Simulation summary

[DFT (r2SCAN)] Mn4FePtPd4 (P4mm), on the lattice of Mn4FePtNi4: average nearest-neighbor distance = 2.513 Å, mean first-shell distance ⟨R⟩ for the Pd site = 2.691 Å
[PET-OMat-S (machine-learned potential)] Cu2NiIr (C2/m), (100) biaxial strain, ε = -1%: energy difference ΔE with respect to the unstrained lattice = 3.251 meV per atom, mean biaxial stress (tension positive) = -4.279 GPa